A (11-20) slab of ZnSnAs2 (P3m1) (8.4 Å slab) was studied in r²SCAN+rVV10, where its E_vac − E_CBM equals 4.5 eV.

An ultrathin sheet of MoSTe was studied in GGA-PBE (remark: doubtful), where its E_vac − E_CBM equals 4.8 eV.

The (100) surface of ZrO2 (Pca21) (10.6 Å film) was studied in GGA-PBEsol, where its E_vac − E_CBM equals 3.4 eV. Experimentally, ZrO2 (phase not stated) has an electron affinity of 2.07 eV.

A (10-10) slab of NaLaTe2 (R-3m) (4.0 Å slab) was studied in r²SCAN, where its computed smallest valence-to-conduction band gap at the same k-point equals 0.951 eV.

S substituting for N (site 1 of 4) in Pb3Si3N8 (C2) (12.5% S) was studied in LDA, where its mean density of states in a window of roughly ±0.4 eV centred on EF equals 0.216 states/eV per atom.

A sheet of CdTiCl6 was studied in r²SCAN, where its E_vac − E_CBM equals 5.8 eV.

Within PBE+D3, a (110) slab of zinc-blende AlAs (14.1 Å slab) is found to have an E_vac − E_CBM of 4.5 eV. In the lab, AlAs (F-43m) shows an electron affinity of 3.5 eV (approximate value).

Ta replacing Hf (Ta(Hf)) in C14 HfOs2 (substituted fraction x = 1/12) was studied in GGA-PBE, where its a-axis lattice constant equals 5.202 Å, its unit-cell parameter c equals 8.559 Å, its avg. dopant–NN distance (16 neighbors) equals 3.070 Å and its ΔV_atom/V_atom equals -0.390 %.

Within GGA-PBE, a (001) slab of pyrite-type NiAs2 (11.6 Å slab) is found to have a mean density of states in a window of roughly ±0.2 eV centred on EF of 0.286 states/eV per atom.

Ca2HfSnO6 (I4/m) was studied in PBE0, where its computed E_gap equals 6.6 eV.

Within SevenNet-0 (machine-learned potential), PuNi3-type ThFe3 (R-3m) is found to have a Hill-averaged shear modulus GH of 25.49 GPa, a Young's modulus (Voigt–Reuss–Hill average) of 70.95 GPa, a C11 of 146.7 GPa, a C12 of 95.45 GPa, a C13 of 88.19 GPa and a C33 of 146.1 GPa.

Within GGA-PBEsol, a (001) slab of LaMnSi2 (Cmcm) (10.0 Å slab) is found to have an average distance from each atom to its closest neighbor of 2.519 Å, a height difference between the highest and lowest nuclei in the film of 8.221 Å and a closest atom–atom distance of 2.307 Å.

Within GGA-PBE, Tl2BrCl (P4/mmm) (remark: doubtful: it includes the strain energy of another functional's geometry) is found to have a mixing enthalpy with respect to Fm-3m TlBr and Fm-3m TlCl of 6.560 meV/atom.

Within GGA-PBE, a (001) slab of alpha-MoSi2 (3.9 Å slab) is found to have an average distance from each atom to its closest neighbor of 2.493 Å, a height difference between the highest and lowest nuclei in the film of 2.448 Å and a closest atom–atom distance of 2.448 Å.

A (110) slab of InBi (F-43m) (19.4 Å slab) was studied in RPBE, where its computed E_gap equals 0.0 eV.

Within PET-MAD-S 1.6+D3(BJ) (machine-learned potential), Sc3AlIn2N6 (Cm) is found to have an average volume per atom of 11 Å³/atom.